{"compound": "InGaZnO4 in the amorphous state", "system": "Zn atom (bonded to 5 O; to 4 O without the defect; 3.49 Å from the defect) at interstitial H (charge +1; as a hydroxyl; nearest metals Zn at 2.5 Å, Zn at 2.5 Å, In at 2.6 Å, Zn at 2.7 Å and Ga at 3.1 Å)", "method": "DFT-r2SCAN", "remark": "such values missed their lab check; a learned potential made the glass; includes a lasting rearrangement of the glass", "⁶⁷Zn NQCC (C_Q) [MHz]": 22.7, "quadrupolar asymmetry": 0.23}